## calcium hexafluorotitanate (CaTiF6) (#225)
DFT (LDA) results
remark: without LO-TO splitting
ω_max(Γ): 673 1/cm